Q: What does DFT-r2SCAN give for the (001) surface of Tl2TeCl2Br4 (C2/m) (12.1 Å film)?
A: The EA is 4.17 eV.

Q: What does N12 give for the ZrTiNi2Ge2(11-20) surface (R3m) (8.1 Å slab)?
A: The EA is 3.43 eV.

Task: estimate the HSE12s result for the (11-20) face of potassium lanthanum sulfide (KLaS2) (R-3m) (4.2 Å slab).
Answer: EA 1.66 eV

Task: estimate the DFT-r2SCAN result for the (001) surface of CrAsSe (P213) (12.1 Å film).
Answer: EA 4.77 eV

Q: What does DFT-PBEsol give for the CsK4H5(110) surface (C2/m) (11.5 Å slab)?
A: The EA is 1.04 eV.

Task: estimate the HSE12 result for a neutral C-on-N antisite in a sheet of CuC4N2H4Cl2 (26-atom cell).
Answer: EA 4.38 eV

Q: What does HSE12s give for the Rb5Cl4I(100) surface (C2/m) (20.5 Å slab)?
A: The EA is 0.93 eV.

Q: What does HSE12s give for a sheet of W3Mo2S10?
A: The EA is 4.06 eV.

Task: estimate the r²SCAN+D3(BJ)-ATM result for the (100) surface of Li4OBr2 (I4/mmm) (9.7 Å film).
Answer: EA 1.41 eV

Task: estimate the DFT-PBEsol result for the (100) surface of Rb2PdSSe (Cmc21) (7.4 Å film).
Answer: EA 2.16 eV

Q: What does rVV10 give for a sheet of tellurium(VI) oxide (TeO3) (C2/m) (1L)?
A: The EA is 7.02 eV.

Task: estimate the DFT-HSE06 result for the (11-20) surface of CdZn4S2Se3 (R3m) (7.9 Å film).
Answer: EA 3.57 eV